Calculations on the reaction RhCl(PF3)2* + Al* → Rh(PF3)2* + AlCl* on Al/Rh-terminated RhAl(110) with harmonic transition-state theory on RPBE//rev-vdW-DF2 yield a log10 k_fwd (s⁻¹ per site, unit coverages) at 200 °C of 10.3, a log10 k_fwd (s⁻¹ per site, unit coverages) at 300 °C of 10.7, a log10 k_fwd (s⁻¹ per site, unit coverages) at 400 °C of 11.0 and a log10 of the site-normalized backward rate constant in s⁻¹ at unit coverages, 300 °C of -7.2.
Calculations on the reaction PF₂(a) → PF(a) + F(a) on IrSi(011), Si termination, b < a < c axis convention with harmonic transition-state theory on optB88-vdW//rev-vdW-DF2 (remark: the same calculation in rev-vdW-DF2 missed its lab check on barriers) yield a decadic logarithm of the forward rate coefficient in s⁻¹ at 200 °C of 8.8, a decadic logarithm of the forward rate coefficient in s⁻¹ at 300 °C of 9.5, a decadic logarithm of the forward rate coefficient in s⁻¹ at 400 °C of 10.0 and a log10 of the site-normalized backward rate constant in s⁻¹ at unit coverages, 300 °C of 0.9.
Calculations on the dissociation of adsorbed EtCp into cyclo[C(CH₂CH₂)CHCHCHCH]* and H* on the Mo(110) surface with harmonic transition-state theory on r2SCAN+rVV10//rev-vdW-DF2 (remark: the same calculation in rev-vdW-DF2 missed its lab check on barriers) yield a decadic logarithm of the forward rate coefficient in s⁻¹ at 200 °C of 6.7, a decadic logarithm of the forward rate coefficient in s⁻¹ at 300 °C of 7.6, a decadic logarithm of the forward rate coefficient in s⁻¹ at 400 °C of 8.3 and a log10 of the site-normalized backward rate constant in s⁻¹ at unit coverages, 300 °C of 1.6.
With harmonic transition-state theory on RPBE//rev-vdW-DF2, we obtain for the reaction SiBr3I* → SiBr3* + I* on Si-terminated hexagonal MoSi2(10-11) (remark: the surface itself rearranges; the reactant is unbound in this method, so this means little) a decadic logarithm of the forward rate coefficient in s⁻¹ at 200 °C of 7.9, a decadic logarithm of the forward rate coefficient in s⁻¹ at 300 °C of 8.7 and a decadic logarithm of the forward rate coefficient in s⁻¹ at 400 °C of 9.3.
Calculations on the step NH₃* + I* → NH₂* + HI* on NbSi₂(10-12) with Si termination with harmonic transition-state theory on RPBE//rev-vdW-DF2 yield a log10 k_fwd (s⁻¹ per site, unit coverages) at 200 °C of -0.8, a log10 k_fwd (s⁻¹ per site, unit coverages) at 300 °C of 1.5, a log10 k_fwd (s⁻¹ per site, unit coverages) at 400 °C of 3.2 and a log10 of the site-normalized backward rate constant in s⁻¹ at unit coverages, 300 °C of 8.9.
With harmonic transition-state theory on r2SCAN+rVV10//rev-vdW-DF2, we obtain for the cleavage reaction N₂H₄(a) → 2 NH₂(a) on the NH-covered Ir(111) facet (3.9 NH per square nanometre) (1.03 nm² cell) (remark: the same calculation in rev-vdW-DF2 missed its lab check on clean surfaces' barriers; the layer has a lower arrangement that the search missed; the search may have missed a lower arrangement of the layer) a decadic logarithm of the forward rate coefficient in s⁻¹ at 200 °C of 8.6, a decadic logarithm of the forward rate coefficient in s⁻¹ at 300 °C of 9.2, a decadic logarithm of the forward rate coefficient in s⁻¹ at 400 °C of 9.6 and a log10 of the site-normalized backward rate constant in s⁻¹ at unit coverages, 300 °C of 1.3.
With harmonic transition-state theory on RPBE//rev-vdW-DF2, we obtain for SiHF(ads) → SiH(ads) + F(ads) on the Rh(111) surface a decadic logarithm of the forward rate coefficient in s⁻¹ at 200 °C of -0.6, a decadic logarithm of the forward rate coefficient in s⁻¹ at 300 °C of 1.7, a decadic logarithm of the forward rate coefficient in s⁻¹ at 400 °C of 3.3 and a log10 of the site-normalized backward rate constant in s⁻¹ at unit coverages, 300 °C of 12.0.
Calculations on the conversion of adsorbed RuOF₄ and adsorbed zinc into adsorbed RuOF₃ and adsorbed ZnF on Ru(0001) with harmonic transition-state theory on RPBE//rev-vdW-DF2 (remark: the saddle is only one stage's, and another may be higher; DFT didn't follow the whole path) yield a log10 k_fwd (s⁻¹ per site, unit coverages) at 200 °C of 12.8, a log10 k_fwd (s⁻¹ per site, unit coverages) at 300 °C of 12.7, a log10 k_fwd (s⁻¹ per site, unit coverages) at 400 °C of 12.7 and a log10 of the site-normalized backward rate constant in s⁻¹ at unit coverages, 300 °C of 2.1.